Computed values

With HSE06 on r2SCAN+rVV10 geometries, we obtain for an isolated slab with 6 metal-atom layers built from bulk ferroelectric Pca21 Hf0.5Zr0.5O2 in the (001) orientation (polar axis along c, alternating Hf/Zr layers, 3 OH⁻ added to the positive face and 3 H⁺ to the negative face per 1×2 cell (53 Å²)) (remark: not checked against measurements; includes the effect of the field from its faces' net charge; rough, as the bare film leaves this phase) an E_ads per charge pair put on the faces of the bare film by taking up H2O (negative if favourable) of -1.435 eV.
Calculations on an isolated slab with 3 metal-atom layers built from bulk ferroelectric Pca21 ZrO2 in the (111) orientation (P ∥ c, 4 H2O(ads) per face, 46 Å² cell) with r2SCAN+rVV10 (remark: this method missed its lab check; includes the effect of the field from its faces' net charge) yield an integral adsorption energy per H2O, starting from the uncovered film (negative for exothermic uptake) of -1.266 eV.